Calculated properties

ωB97X-D3(BJ) run on gaseous AlMe(CF3)⁺, singlet, rearranged, cation of: methyl(trifluoromethyl)aluminium finished: charge on the Al atom from Hirshfeld population analysis (HPA) = 0.82 e
rev-vdW-DF2//r2SCAN+rVV10 run on amorphous Al2O3 with 7.2 F per nm², reaction Al(C2H5)* + 2 F* → Al vacancy + AlF2(C2H5)(g) at a top Al atom (originally bonded to 2 O and 2 F), 1.11 nm² cell (remark: not checked against measurements; one patch of a glass that a learned potential made; the surface is metastable, as it has a lower form) finished: E_des(etch product) = 2.68 eV
ωB97M-V//ωB97X-D3(BJ) run on gas-phase dissociation Mo(NtBu)2Br2⁻ → Mo(NtBu)2Br + Br⁻ (remark: not checked against measurements) finished: fragmentation energy at 0 K = 2.15 eV
optB88-vdW//rev-vdW-DF2 run on Rh(111) with adsorbed Al(CH3)2Cl (remark: the same calculation in rev-vdW-DF2 missed its lab check on binding energies; some starts fell apart, so it may be short-lived) finished: harmonic-oscillator adsorption free energy at 10 Pa, 200 °C = -0.53 eV, harmonic-oscillator adsorption free energy at 10 Pa, 300 °C = -0.26 eV, harmonic-oscillator adsorption free energy at 10 Pa, 400 °C = 0.02 eV